{"compound": "pristine (001) facet of C54-type TiSi2", "system": "surface Ti atom (bonded to 7 Si, and to F of the adsorbate; 0.1 Å above the adsorbate-free surface's top heavy atom) beside reacted SF4 (split into S (on Si and Ti), 3 × F (on Ti) and F (on Si and Ti)), 0.64 nm⁻² coverage", "method": "PBEsol ΔSCF on r²SCAN+rVV10 geometries", "remark": "its lab check passed, but had no case like this; the thin slab distorts; the surface is metastable, as it has a lower form; its calibration, in a metal, may not carry over; other products may be lower", "Ti 2p3/2 core-level binding energy relative to EF (calibrated against one experimental peak) [eV]": 454.45}